Simulation summary

Within r2SCAN+rVV10//rev-vdW-DF2, MoOCl4 adsorbed on Mo(110) precovered with 14.3 Zn per nm² (1.12 nm² cell) (remark: the same calculation in rev-vdW-DF2 missed its lab check on clean surfaces; an adsorbed state may be short-lived; it may split as it lands; it binds differently on the clean surface) is found to have an adsorption energy difference from the bare surface (positive if weaker) of 3.61 eV.
Within r2SCAN+rVV10//rev-vdW-DF2, RuH2(PF3)3 on Ru(0001) with 5.7 preadsorbed CO per nm² (1.59 nm² of surface per periodic cell) (remark: the same calculation in rev-vdW-DF2 missed its lab check on clean surfaces; an adsorbed state may be short-lived) is found to have an adsorption energy difference from the bare surface (positive if weaker) of 0.27 eV.